DFT results

YInSc2AlGaN6 (C2) by B3LYP (remark: doubtful: it includes the strain energy of another functional's geometry) -> energy of mixing from YInSc2Al2N6 and YInSc2Ga2N6 in the C2 structure -2.342 meV/atom
Al$_3$GaIn$_2$N$_{12}$Sc$_4$Y$_2$ (C2, no. 5) by B3LYP (remark: doubtful: it includes the strain energy of another functional's geometry) -> energy of mixing from YInSc2Al2N6 and YInSc2Ga2N6 in the C2 structure -2.262 meV/atom